Compound  Case  Functional  Remark  Out-of-plane polar cation-anion offset in cation plane 1 [Å]  Out-of-plane polar cation-anion offset in cation plane 2 [Å]  Out-of-plane polar cation-anion offset in cation plane 3 [Å]  Out-of-plane polar cation-anion offset in cation plane 4 [Å]  Out-of-plane polar cation-anion offset in cation plane 5 [Å]  Out-of-plane polar cation-anion offset in cation plane 6 [Å]
a shorted capacitor of wurtzite Al0.67Sc0.33N (0001) between Ti-ended TiN(111) electrodes  8 cation planes thick, ordered alloy with zigzag chains of the rarer cation, rock-salt TiN strained to fit the film, abrupt single-domain model, polarized from bottom to top, with one added N atom in the layer of cation plane 7 from the bottom, one per 55 Å², neutral cell, planes counted from the interface that the polarization points away from  r2SCAN+rVV10  not checked against measurements; the electrode is strained by up to 5.6%; the defect may be spread over several sites  0.60  0.50  0.50  0.51  0.51  0.50